DFT results

Task: estimate the r²SCAN on HSE06 geometries result for C on Al's site in α-Al2O3 (R-3c) (charge 0, spin 1/2, about C3 symmetry, nucleus: Al with 6 O at 1.76 to 2.19 Å, 2.95 Å from the atom with the most spin, mean of 3 alike) (remark: the sign means little, as η is near 1).
Answer: ²⁷Al quadrupolar coupling constant -7.87 MHz

Q: What does PBEsol on HSE06 geometries give for interstitial Al in wurtzite AlN (P63mc) (charge +2, spin 1/2, about C3v symmetry, nucleus: Al with 3 N at 1.83 Å and 6 Al at 2.41 Å, part of the defect and with the most spin) (remark: this charge is never the stable one)?
A: The ²⁷Al quadrupolar coupling constant is -5.16 MHz and the integrated spin magnetization in the atom's Voronoi volume is 0.342 electrons.